Simulation summary

formula; symmetry; functional; lowest optical-branch frequency at the BZ center (negative for an imaginary mode) [cm-1]
SnGe4C; P3m1; PET-MAD-S 1.6 (machine-learned potential); 44.96